First-principles data

monoclinic Sb2OSe2 (C2/m), (60-1) surface by r2SCAN+D4 => surface energy 0.3 J/m2
orthorhombic Bi2TeS5 (Pmmn), (121) surface by r2SCAN+rVV10 (remark: perhaps lowered by a distortion) => surface energy 0.3 J/m2
orthorhombic Ga2AgLu (Cmcm), (010) surface by r2SCAN => surface energy 0.9 J/m2
tetragonal Pt4Ta11 (P4_2/mnm), (201) surface by r2SCAN => surface energy 2.9 J/m2
Li2Ti4O9 (P-3c1), (10-14) surface by r2SCAN => surface energy 1.0 J/m2
Sr2PdSn6 (Cmce), (001) surface by r2SCAN => surface energy 0.7 J/m2
Ta3Fe3AlSi5 (Immm), (012) surface by r2SCAN => surface energy 2.4 J/m2
tetragonal VInO4 (I-4), (112) surface by r2SCAN+rVV10 => surface energy 0.6 J/m2
orthorhombic VHfAs (Pnma), (112) surface by r2SCAN => surface energy 1.8 J/m2
L10 PtCr, (201) surface by r2SCAN => surface energy 2.3 J/m2
tetragonal Zr4SiAs (P4/mcc), (100) surface by r2SCAN => surface energy 1.9 J/m2
monoclinic Pt2Y5 (C2/c), (11-1) surface by r2SCAN => surface energy 1.1 J/m2
orthorhombic Ga2NiLu (Cmcm), (112) surface, treated as non-magnetic by r2SCAN => surface energy 1.5 J/m2
monoclinic In32OsAs7P24 (P2), (101) surface by r2SCAN+rVV10 => surface energy 0.8 J/m2
monoclinic NiTaCs2S4 (C2/c), (10-1) surface by r2SCAN+rVV10 => surface energy 0.2 J/m2
marcasite-type OsTe2, (120) surface by r2SCAN (remark: may be polar) => surface energy 1.2 J/m2
InSb15Br48 (Cm), (010) surface by r2SCAN+rVV10 => surface energy 0.2 J/m2
ErAsTe (Pnma), (103) surface by r2SCAN+rVV10 => surface energy 1.0 J/m2
tetragonal NbO5P, (001) surface by r2SCAN => surface energy 0.4 J/m2
monoclinic Ge5TeSe4 (C2/m), (201) surface by r2SCAN+rVV10 (remark: perhaps lowered by a distortion) => surface energy 0.3 J/m2
orthorhombic Ti3CO2 (Fddd), (102) surface by r2SCAN => surface energy 1.6 J/m2
Ag2HgGeTe3S (Cm), (001) surface by r2SCAN => surface energy 0.2 J/m2
tetragonal PdNiGe (P4/nmm), (110) surface, treated as non-magnetic by r2SCAN => surface energy 1.5 J/m2
tetragonal BeAg2SiTe4 (I-4), (101) surface, alternative termination by r2SCAN+rVV10 => surface energy 0.5 J/m2